Calculated properties

At the r2SCAN level, an In atom (bonded to 6 O; 3.96 Å from the defect) at interstitial H (charge -1; as H on metal; nearest metals In at 1.9 Å, In at 2.0 Å, Ga at 2.8 Å, Ga at 3.0 Å and In at 3.5 Å) in a-InGaZnO (In:Ga:Zn = 3:2:1) (remark: such values missed their lab check, which had only other elements; a learned potential made the glass; the structure isn't a minimum in HSE06; usually not the lowest form at this charge) shows a quadrupole coupling C_Q of ¹¹⁵In of 218 MHz and a field-gradient asymmetry η of 0.82.
At the LC-ωPBE level, near-interface Si dangling bond (back bonds: 2 N, 1 O) in Si4O5N2 on Si(001) (1.9 Å into the amorphous Si4O5N2 from interface 1, total charge 0, reaction: Si• + H2O → Si-OH + H) (remark: one path at one site in one model; an end point may not be fully relaxed; the path dips below its start; not checked against measurements) shows a reaction energy (final less initial state) of -0.14 eV.
At the r2SCAN+rVV10 level, wurtzite-type AlN with zinc substituted on 8.33% and zirconium on 8.33% of the cation sites ((0001) layer biaxially strained by +2%, one Al40Zn4Zr4N48 quasirandom cell, no configurational averaging) shows a density of 3.694 g/cm³, an effective polar phonon frequency (perpendicular to c) of 599 cm-1 and an effective polar phonon frequency (along c) of 506 cm-1.
According to r2SCAN+rVV10, the reaction O-H* + ZnCl2 → O-ZnCl* + HCl (first ligand exchange) on hydroxylated rutile SnO2(110) with 4.7 terminal OH and 4.7 bridging OH per nm² (cell cross-section 1.29 nm² parallel to the surface) (remark: sensitive to the slab's thickness) has a length of the new Zn-O bond in the product of 1.91 Å.
According to r2SCAN+rVV10, one Ni atom on free-standing monolayer 1H-MoS2 with two S vacancies, one in each face and as close as they can be, at 4% biaxial tension (at the transition state for passing through) has a distance from the sheet's mid-plane of 0.97 Å, a Bader charge of Ni of -0.37 e, a Hirshfeld moment of Ni of 0.55 μB, a net spin moment of 2 μB, a shortest Ni-Mo distance of 2.33 Å and a deformation energy of the sheet of 0.87 eV.
According to DD-RSH-CAM, a Re substitutional on Ta (Re_Ta) in B-Ta2O5 (remark: spin-orbit coupling matters here, and is left out; less sure for a partly filled d or f shell) has a transition level above valence band (+2/+1) of 2.85 eV and a transition level below conduction band (+2/+1) of 2.81 eV.
At the r2SCAN level, self-trapped holes (a peroxide at charge +2) in amorphous InGaZnO4 (on atoms within a few Å of an O site at the top of the valence band, originally bonded to Zn at 1.91 Å, In at 2.04 Å, In at 2.10 Å, Fermi level at the conduction band minimum, against the perfect film) (remark: a learned potential made the glass; not checked against measurements, and a related check on crystals missed; a single hole may be bound too weakly; one site in one model) shows a formation energy (charge +1) of 1.37 eV.
According to LAK + Landauer transport, the asymmetric 50.1° grain boundary (2 -3 0)/(-2 8 -7) (Σ39) in fcc Al (remark: the same calculation in r2SCAN missed its lab check; a lower structure may exist) has a specific resistance of 0.432 fΩ m², a mean electron reflection probability (incident from the (2 -3 0) grain) of 36.6 %, a mean electron reflection probability (incident from the (-2 8 -7) grain) of 37.0 % and a Landauer conductance per area of 0.8507 ×10¹⁵ S/m².
According to ωB97M-V//PBE0-D3(BJ), the gas-phase reaction SnBr2 → SnBr + Br (remark: spin-orbit coupling is treated only roughly) has a bond dissociation enthalpy at 298 K of 310.7 kJ/mol, a Gibbs energy of reaction at 298 K and 1 bar of 277 kJ/mol, a Gibbs energy of reaction at 500 K and 1 bar of 253 kJ/mol and a Gibbs energy of reaction at 700 K and 1 bar of 229 kJ/mol.
At the HSE06 level, W on B's site in BN [F-43m] (charge +1, 2 unpaired electrons) (remark: from a small supercell, whose images affect the defect strongly) shows a distance from W to N (the 4 nearest N) of 1.86 Å and a stretching force constant between W and N (the 4 nearest N) of 31.8 eV/Å².
At the RPBE//rev-vdW-DF2 level, the reaction Ru(cyclo[CCHCHCHCH])* → Ru* + cyclo[CCHCHCHCH]* on Ru(10-11) (remark: this method puts whole depositions too far uphill) shows a reaction energy (each species adsorbed separately) of 0.01 eV.
At the rev-vdW-DF2 level, the band of the wag of NH2 bonded to Si (mixed with the Si-N stretch of NH2 bonded to Si; 4 modes per cell) on NH2/H-terminated Si(100)-(2×1) (one of each per dimer, all NH2 on the same side of the dimer row) (cell covering 1.2 square nanometres) shows a harmonic wavenumber (intensity-weighted mean) of 523 cm-1.
According to scalar-relativistic ωB97M-V, an isolated pair of neutral Sr and Sb atoms (lowest electronic state found, spin-unrestricted) (remark: unlike r2SCAN's) has a net number of unpaired spins (0.3 Å apart) of 3.
At the ωB97X-D3(BJ) level, gaseous PFCl2 (name: dichlorofluorophosphine) shows a harmonic wavenumber (mode 1 of 6 in ascending order) of 202 cm-1, a harmonic wavenumber (mode 2 of 6 in ascending order) of 271 cm-1, a harmonic wavenumber (mode 3 of 6 in ascending order) of 333 cm-1, a harmonic wavenumber (mode 4 of 6 in ascending order) of 533 cm-1, a harmonic wavenumber (mode 5 of 6 in ascending order) of 551 cm-1 and a harmonic wavenumber (mode 6 of 6 in ascending order) of 855 cm-1.
According to r2SCAN+rVV10, wurtzite AlN with Ca on 8.33% of the cation sites and Hf on 8.33% of the cation sites ((0001) film at +2% biaxial strain, one quasi-random Al40Ca4Hf4N48 cell) (remark: not checked against measurements) has a longitudinal sound speed along c at open circuit of 8.57 km/s.
At the LDA level, perovskite BaSnO3 ((001) film at -1% biaxial strain, space group I4/mcm) (remark: not checked against measurements; functionals give different space groups) shows a strain energy relative to the stress-free cell of 12.3 meV per formula unit and a mean in-plane stress (positive if tensile) of -3.1 GPa.
According to r2SCAN on r2SCAN+rVV10 geometries, a C atom (bonded to 3 H and N; one of 8 alike) of intact adsorbed Ti(NMe2)4 on bare Mo(110) (coverage 0.89 per nm²) (remark: the hole is probably overscreened in this small cell; a charge-transfer final state, so the main line may lie higher) has a Bader charge of C (with the core hole, counting its charge) of -0.74 e and an adsorbate's gain of Bader electrons with the core hole (which overstates the charge transfer) of 0.76.
According to r2SCAN + a Boltzmann size-effect model, CrB-type YSi [Cmcm] ((011) top surface, current along [100], single crystal with fully diffuse surfaces) (remark: not checked against measurements; its bulk resistivity comes from a calculation that missed its lab check) has a square-wire resistivity at 295 K (5 nm wide) of 225 μΩ cm, a square-wire resistivity at 295 K (10 nm wide) of 147 μΩ cm and a square-wire resistivity at 295 K (20 nm wide) of 109 μΩ cm.
At the PBEsol ΔSCF on r2SCAN+rVV10 geometries level, a surface Ir atom (bonded to 9 Ir, and to Mo of the adsorbate; 0.1 Å above the adsorbate-free surface's top heavy atom) beside the adsorbed product of the step MoO2Cl2 → MoO2Cl* + Cl* on bare Ir(111) (coverage 0.98 per nm²) (remark: its lab check passed, but had no case like this; the product may have lower forms) shows a core-level Ir 4f7/2 binding energy (from the Fermi level, calibrated to one measured line) of 60.58 eV and a core-level Ir 4f7/2 binding-energy shift (relative to the substrate's own line) of -0.23 eV.
At the ωB97M-V/C-PCM//B3LYP-D4 level, Ge–Sn oxidation by H2O2(aq) in GeSn modeled as the GeF3-SnH3 cluster (microsolvated by 3 additional H2O, c(etchant) = 1 mol/L, oxidation in multiple steps) (remark: this method missed its lab check; the change with temperature is unreliable) shows a log10 of the Eyring rate per bond in s⁻¹ (80 °C, 1 mol/L of etchant) of -2.0.
At the r2SCAN-D4/SMD//B3LYP-D4 level, the breaking of the Si-N bond by H2F3⁻(aq) in SiN_x modeled as the cluster Si(OH)3-NH2 (microsolvated by 3 extra waters, 1 mol/L etchant, associative route) (remark: this method missed its lab check) shows a Gibbs energy of the reactant complex relative to the separated reactants (25 °C) of -19.9 kJ/mol, a Gibbs energy of the first transition state relative to the separated reactants (Si-F forms and H transfer, 25 °C) of 2.9 kJ/mol, a Gibbs energy of the intermediate relative to the separated reactants (adduct, 25 °C) of -50.3 kJ/mol, a Gibbs energy of the second transition state relative to the separated reactants (Si-N breaks, 25 °C) of -38.4 kJ/mol and a Gibbs energy of the product complex relative to the separated reactants (25 °C) of -91.0 kJ/mol.
According to ωB97M-V/SMD//B3LYP-D4 with 12 explicit outer waters, aqueous [Y(NH3)(H2O)7]³⁺ (square antiprismatic, singlet) has a total intrinsic atomic orbital charge on the outer waters of 0.68 e.
According to harmonic transition-state theory on r2SCAN+rVV10//rev-vdW-DF2, C2H5(ads) → C2H4(ads) + H(ads) on Si-terminated tetragonal WSi2(112) (remark: the same calculation in rev-vdW-DF2 missed its lab check on barriers) has a log10 of the forward rate constant in s⁻¹ (200 °C) of -7.0, a log10 of the forward rate constant in s⁻¹ (300 °C) of -3.5, a log10 of the forward rate constant in s⁻¹ (400 °C) of -1.1 and a log10 of the backward rate constant in s⁻¹ (300 °C, per site at unit coverages) of -2.1.
According to r2SCAN molecular dynamics, the recoil ejection of H from the surface of β-Si3N4(0001) with 6.0 F and 6.0 NH per nm² (H atom 0.45 Å below the topmost atom, with 1 H-N bond to the surface, 5.455 eV recoil along the outward surface normal, 1.50 nm² cell, 0 K, single trajectory) has a magnetic moment within the H's atomic spheres (at 1.8 fs) of 0.00 μB, a magnetic moment within the H's atomic spheres (at 4.46 fs) of 0.23 μB, a magnetic moment within the H's atomic spheres (at 10.15 fs) of 0.35 μB, a magnetic moment within the H's atomic spheres (at 16.85 fs) of 0.38 μB, a magnetic moment within the H's atomic spheres (at 24.91 fs) of 0.38 μB and a magnetic moment within the H's atomic spheres (at 33.11 fs) of 0.38 μB.
According to HSE06 at r2SCAN's lattice, C on O's site next to Ga on Si's site in α-quartz SiO2 [P3221] (charge -1, C1 symmetry, local vibrational mode: the only one, mainly a stretch of Si-C, in a phonon gap) (remark: its lab check passed, but had no case like this) has a harmonic wavenumber of 1046 cm-1.
According to r2SCAN-D4/SMD//B3LYP-D4 with 12 explicit outer waters, the aqueous equilibrium [Ga(C2H3N3)(H2O)5]³⁺ ⇌ [Ga(C2H3N3)(OH)(H2O)4]²⁺ + H⁺ (ligand, in any protonation state: 1,2,4-triazole) (remark: the same calculation in ωB97M-V/SMD missed its lab check; the method's mean absolute error on like measurements is 2.6 log units) has a pKa at 25 °C of 3.4.
According to r2SCAN+rVV10, a Cl atom (bonded to Si, and to Ti of the surface; one of 2 alike) of intact adsorbed SiCl4 on bare C54-TiSi2(001) (coverage 0.64 per nm²) (remark: the thin slab distorts; the surface is metastable, as it has a lower form; at best metastable, as a reacted form is lower) has a bond length Cl-Si of 2.06 Å, a bond length Cl-Ti (to the surface) of 2.81 Å and a height above the adsorbate-free surface's top heavy atom of 2.7 Å.
At the scalar-relativistic r2SCAN level, the Kr + Pd system (two neutral atoms in free space) (lowest electronic state found, unrestricted calculation) (remark: spin-contaminated, so the true ground state's may differ) shows a net number of unpaired spins (0.4 Å apart) of 0.00 and a net number of unpaired spins (0.6 Å apart) of 0.00.
According to ωB97M-V//ωB97X-D3(BJ), the gas-phase dissociation SbH2(tBu)⁺ → SbH(tBu) + H⁺ (remark: not checked against measurements) has a dissociation energy at 0 K of 8.07 eV.
At the HSE06 (partly with r2SCAN force constants) + T-matrix and Boltzmann transport level, an As substitutional on Ga (As_Ga) in GaP (charge state 0, 1×10²⁰ defects per cm³) (remark: the same calculation in r2SCAN missed its lab check; from a small supercell, whose images affect the defect strongly; the force constants are rough) shows a reduction of the lattice thermal conductivity at 300 K of 76 % and an added thermal resistivity at 300 K of 27 m K/kW.
According to r2SCAN with half a core hole, an O atom (neighbours Ga at 1.89 Å (which has 4 O), Zn at 1.91 Å (5 O), In at 2.11 Å (5 O), In at 2.29 Å (5 O)) in a-InGaZnO (In:Ga:Zn = 3:1:1) (quenched structure 4, no defects, broadening of 1 eV, energy axis shifted so the ZnO peak matches experiment) (remark: not checked against measurements; a learned potential made the glass) has a peak cross-section of the O K-edge absorption (the only peak) of 1.44 Mb.
According to rev-vdW-DF2, CH4 on the CH3-modified CuAl2(001) slab (θ phase, aluminum termination, initial CH3 surface density 8.2 per nm²) (1.46 nm² of surface per periodic cell) has a C-H bond length within the adsorbate of 1.10 Å.